Simulation summary

cubic molybdenum [Im-3m], Si-C pair (Si on Mo's site and interstitial C), 108-site supercell, 3.54 Å apart, sharing 2 host neighbours, C beside 6 Mo; r2SCAN meta-GGA; shortest C-Mo distance: 1.95 Å